Calculated properties

At the r2SCAN level, nickel monosilicide (space group Pmmn) (+1.12% shear, axes [001] and [010]) shows a density of states within about 0.2 eV of the Fermi level of 0.258 states/eV per atom, a mean Fermi velocity of 6.158 10⁵ m/s, an energy relative to the unstrained cell of 0.608 meV/atom and a shear stress of 1.540 GPa.

According to PBEsol, MgLa2C2 (space group I4/mmm) has a density of states within about 0.2 eV of the Fermi level of 0.817 states/eV per atom.

According to PBEsol, WMo3VC5 (space group Amm2) has a density of states within about 0.2 eV of the Fermi level of 0.388 states/eV per atom.

According to PBEsol, Co2Pt7 (space group Fmmm) has a density of states within about 0.2 eV of the Fermi level of 1.031 states/eV per atom, a spin polarisation near the Fermi level of -34.48 %, a shear modulus (Hill average) of 108.9 GPa, a Young's modulus (Hill average) of 288.1 GPa, a largest spin moment on one atom of 2.060 μB and a Poisson's ratio (Hill average) of 0.323.

According to LDA, LuAgCuAl (space group F-43m) has a density of states within about 0.2 eV of the Fermi level of 0.356 states/eV per atom and a mean Fermi velocity of 6.761 10⁵ m/s.

At the HSE06 level, BaZnSb2 (space group P4/nmm) (+2.4% biaxial strain in (001), no Poisson relaxation) (remark: doubtful) shows a density of states within about 0.2 eV of the Fermi level of 0.111 states/eV per atom.

At the PBEsol level, LiGe2As3 (space group Imm2) shows a density of states within about 0.2 eV of the Fermi level of 0.091 states/eV per atom.

According to PBEsol, Ti2WAl2 (space group C2/m) has a density of states within about 0.2 eV of the Fermi level of 0.697 states/eV per atom.

At the TPSS level, Mg2Ir3Ga (space group R-3m) (lattice parameters set to Mg2Co3Ga values) shows a density of states within about 0.2 eV of the Fermi level of 1.032 states/eV per atom.

According to LDA, FeV2S4 (space group C2/m) has a density of states within about 0.2 eV of the Fermi level of 0.747 states/eV per atom, a spin polarisation near the Fermi level of -19.35 % and a largest spin moment on one atom of 0.429 μB.

According to r2SCAN, Ti2TaMo (space group P4/mmm) has a density of states within about 0.2 eV of the Fermi level of 1.524 states/eV per atom and a mean Fermi velocity of 3.505 10⁵ m/s.

According to r2SCAN+SOC, CaLa2Ag6 (space group P6/mmm) has a density of states within about 0.2 eV of the Fermi level of 0.722 states/eV per atom.

According to PBEsol, FeRhAu (space group P4/nmm) has a density of states within about 0.2 eV of the Fermi level of 1.005 states/eV per atom, a spin polarisation near the Fermi level of -10.06 %, a largest spin moment on one atom of 2.748 μB, a magnetocrystalline anisotropy (positive for an easy axis) of 0.149 meV/atom, a magnetocrystalline anisotropy per volume (positive for an easy axis) of 1.696 MJ/m³ and an orbital moment of the most magnetic element of 0.053 μB.

According to BEEF-vdW, U2N2Te (space group I4/mmm) has a density of states within about 0.2 eV of the Fermi level of 1.196 states/eV per atom, a spin polarisation near the Fermi level of 99.91 % and a largest spin moment on one atom of 1.953 μB.

At the TASK level, Y5SiSe4 (space group I4/m) shows a density of states within about 0.2 eV of the Fermi level of 0.386 states/eV per atom.

At the optB86b-vdW level, Zr3GeP (space group Cmcm) shows a density of states within about 0.2 eV of the Fermi level of 0.650 states/eV per atom.

At the r2SCAN level, Y4PAsSb2 (space group P2/m) (on the lattice of Sc4PAsSb2) shows a density of states within about 0.2 eV of the Fermi level of 0.136 states/eV per atom.

According to OFR2, Hf2MnCo3 (space group R-3m) has a density of states within about 0.2 eV of the Fermi level of 1.093 states/eV per atom, a spin polarisation near the Fermi level of -3.51 % and a largest spin moment on one atom of 2.307 μB.

At the BEEF-vdW level, MnFePt2Ni4 (space group Pmm2) (+0.8% equibiaxial strain in (001)) shows a density of states within about 0.2 eV of the Fermi level of 0.737 states/eV per atom, a spin polarisation near the Fermi level of -34.09 % and a largest spin moment on one atom of 3.459 μB.

According to r2SCAN, Zr6CuZn (space group Pm-3) has a density of states within about 0.2 eV of the Fermi level of 1.069 states/eV per atom.

According to r2SCAN, V3WCN2 (space group Imm2) (+1.2% biaxial strain in the (010) plane) has a density of states within about 0.2 eV of the Fermi level of 0.578 states/eV per atom, an energy relative to the unstrained cell of 6.352 meV/atom and a mean in-plane stress, positive in tension of 8.420 GPa.

According to HSEsol, orthorhombic tungsten diphosphide (+6.75% shear, axes [001] and [100]) has a density of states within about 0.2 eV of the Fermi level of 0.121 states/eV per atom.

According to vdW-DF3-opt1, Zr3Co2Cu (space group P4/mmm) has a density of states within about 0.2 eV of the Fermi level of 0.985 states/eV per atom.

According to MS-B86bl, Sr2Au3AlGe4 (space group P-4m2) (+1.6% uniaxial strain parallel to [001]) has a density of states within about 0.2 eV of the Fermi level of 0.294 states/eV per atom.

According to PBEsol, Ir2Co7Ni (space group P3m1) (under an applied pressure of 10 GPa) has a density of states within about 0.2 eV of the Fermi level of 1.087 states/eV per atom, a spin polarisation near the Fermi level of -13.47 % and a largest spin moment on one atom of 1.648 μB.

At the PBEsol level, a 2D form of titanium diselenide shows a density of states within about 0.2 eV of the Fermi level of 0.337 states/eV per atom.

According to MS-B86bl, NbZn2Al (space group P4/mmm) has a density of states within about 0.2 eV of the Fermi level of 0.234 states/eV per atom and a mean Fermi velocity of 6.768 10⁵ m/s.

At the HSEsol level, TiFe5 (space group F-43m) (remark: doubtful) shows a density of states within about 0.2 eV of the Fermi level of 0.178 states/eV per atom, a spin polarisation near the Fermi level of 26.86 % and a largest spin moment on one atom of 3.241 μB.

According to HSE12s, TiRu2Al5 (space group P2/m) (on the lattice of TiNi2Al5) has a density of states within about 0.2 eV of the Fermi level of 0.458 states/eV per atom.

According to r2SCAN, Au2CdZn (space group P4/mmm) has a density of states within about 0.2 eV of the Fermi level of 0.235 states/eV per atom and a mean Fermi velocity of 12.23 10⁵ m/s.

According to LDA, Hf3Al5 (space group Pmmm) (lattice parameters set to Hf3Ga5 values) has a density of states within about 0.2 eV of the Fermi level of 0.492 states/eV per atom.

According to HSE06, Nb2Mn4GeSi (space group P4/mmm) has a density of states within about 0.2 eV of the Fermi level of 0.167 states/eV per atom, a spin polarisation near the Fermi level of -68.95 % and a largest spin moment on one atom of 0.761 μB.